Computed values

compound & space group & system & method & work function [eV] \\
\hline
Y4NbN5 (1 1 0) & I4, no. 79 & 15.8 Å slab & GGA-PBEsol & 1.83 \\
AuIn2Sn2Sb (11-20) & R-3m, no. 166 & 8.1 Å slab & GGA-PBEsol & 4.35 \\
HfTaSi & P4/nmm & (100) surface, 5.7 Å film & rev-vdW-DF2 & 4.36 \\
Ba3Ga2Si4 (1 1 0) & C2/m, no. 12 & 7.9 Å slab & r²SCAN & 3.21 \\
Nb3WC4 (11-20) & R-3m, no. 166 & 4.7 Å slab & HSE12 & 4.11 \\
CrMo2CN2 (11-20) & P-6m2, no. 187 & 5.6 Å slab & HSE & 4.62 \\
MoPt2-type WPt2 (0 1 0) & - & 3.9 Å slab & GGA-PBEsol & 5.49 \\
Pt4Ni3Ga (1 0 0) & I4/mmm, no. 139 & 7.7 Å slab & GGA-PBEsol & 5.27 \\
Y3Au2Ag3 (10-10) & P-62m, no. 189 & 12.8 Å slab & r²SCAN & 3.50 \\
ScPdGa (0 0 1) & Pnma, no. 62 & 15.0 Å slab & HSE & 4.42 \\
Y4AgZn & P4/mmm & (110) surface, 12.5 Å film & rev-vdW-DF2 & 3.29 \\
LaPdCd & P-62m & (10-10) surface, 19.8 Å film & HSE & 2.89 \\
ZrNb2C3 & Immm & (010) surface, 6.8 Å film & optB88-vdW & 3.71 \\
LaCu2 & I41/amd & (110) surface, 12.7 Å film & r²SCAN & 3.10 \\
LaRhGa3 & I4mm & (100) surface, 4.3 Å film & HSE & 3.92 \\
Ag2AsS3 (0 1 0) & Imm2, no. 44 & 22.8 Å slab & r2SCAN+D3(BJ)-ATM & 5.64 \\